α-cristobalite SiO2(101) with a single-silanol density of 4.9 nm⁻², band of the bend of OH bonded to Si (mixed with the Si-O stretch of OH bonded to Si; motion of the slab's own bonds; one mode per cell) at the reacting site before the step O-H* + Hf(MeCp)2Me(OMe) → O-Hf(MeCp)2(OMe)* + CH4, in-plane cell area of 1.6 nm² by rev-vdW-DF2 (remark: not checked against measurements) => infrared intensity (per cell, field normal to the surface) 11 km/mol